First-principles data

compound & symmetry & system & functional & remark & surface energy [J/m2] \\
\hline
LiMgSb & F-43m & (111) surface & r2SCAN & perhaps lowered by a distortion & 0.17 \\
Al6C3N2 & R-3m & (0001) surface & r2SCAN & - & 1.17 \\
CuCdAlTe$_3$ & I$\bar{4}$2d & (001)-oriented surface & r2SCAN+rVV10 & - & 0.55 \\
ThPtSi & I41md & (112) surface & r2SCAN & - & 1.33 \\
Hf$_4$AlC$_3$ & P6$_3$/mmc & (10$\bar{1}$1)-oriented surface & r2SCAN & - & 2.31 \\
orthorhombic Ba$_2$P$_2$O$_7$ & - & (011)-oriented surface, alternative termination & r2SCAN+rVV10 & - & 1.69 \\
PtAlO$_2$ & R$\bar{3}$m & (01$\bar{1}$2)-oriented surface & r2SCAN & - & 1.48 \\
Ag$_2$ZnAl & Pmm2 & (111)-oriented surface & r2SCAN & - & 0.95 \\
CdSnBr$_4$ & C2/m & (100)-oriented surface & r2SCAN+rVV10 & - & 0.10 \\
Y$_5$AgTe$_4$ & I4/m & (110)-oriented surface & r2SCAN+rVV10 & - & 0.78 \\
V$_6$GaSn & Pm$\bar{3}$ & (201)-oriented surface & r2SCAN & - & 2.13 \\
IrBi2 & P21/c & (100) surface & r2SCAN+rVV10 & - & 1.06 \\
Mg$_2$InPN$_4$ & Pmn2$_1$ & (110)-oriented surface & r2SCAN & - & 1.55 \\
Fe$_5$Ge & P$\bar{3}$m1 & (01$\bar{1}$2)-oriented surface & r2SCAN+rVV10 & - & 2.37 \\
TaCu & P4/nmm & (102) surface & r2SCAN+rVV10 & - & 2.57 \\
Mn$_3$Co$_4$Al & I4/mmm & (101)-oriented surface & r2SCAN & - & 2.65 \\
Cu$_2$MoBr$_6$ & C2/m & (110)-oriented surface & r2SCAN+rVV10 & perhaps lowered by a distortion & 0.23 \\
Hg$_3$ZnS$_4$ & I$\bar{4}$2m & (001)-oriented surface & r2SCAN+rVV10 & - & 0.36 \\
ZrWMo & Imma & (112)-oriented surface & r2SCAN & - & 2.99 \\
Ti$_6$PdGaN$_2$ & Fm$\bar{3}$m & (311)-oriented surface & r2SCAN & - & 2.31 \\
MoNi$_9$Zn$_2$ & P4/mmm & (102)-oriented surface & r2SCAN & - & 2.61 \\
WO$_3$ & P4/nmm & (112)-oriented surface & r2SCAN & - & 0.52 \\
CeIrGe & Pnma & (101)-oriented surface & r2SCAN & - & 1.05 \\
orthorhombic LaInO3 & Pnma & (001) surface & r2SCAN & - & 1.23 \\